Simulation summary

[r2SCAN+rVV10] bare bixbyite In2O3(111) slab, etch step *OH + *OH → *O + H2O(g) (H2O forming from OH and a neighbouring OH; once the site has reacted with 2 HCl), simulation box with 1.78 nm² in-plane area (remark: charges from the smooth valence density): Bader charge of the reacting H atom at the transition state = 0.65 e
[HSE06 hybrid DFT] wurtzite AlN (P63mc), Hf on Al's site next to a vacancy of N, charge 0, spin 1, about Cs symmetry, nucleus: N with 4 Al at 1.90 to 1.93 Å and 1 Hf at 2.90 Å, 2.9 Å from the atom with the most spin: principal ¹⁴N hyperfine value (smallest in size) = 9.56 MHz, principal ¹⁴N hyperfine value (middle in size) = 9.91 MHz, principal ¹⁴N hyperfine value (largest in size) = 13.0 MHz, core-polarization part of the isotropic ¹⁴N hyperfine coupling = -1.04 MHz